HgCdSeTe in P3m1, +1.2% uniaxial strain along [1-100] | DFT (r2SCAN) | energy relative to the unstrained cell: 0.414 meV/atom | uniaxial stress, positive in tension: 0.418 GPa
Ca3HfTiMnO9 in P3m1 | DFT-PBEsol | net magnetic moment: 0.20 μB per atom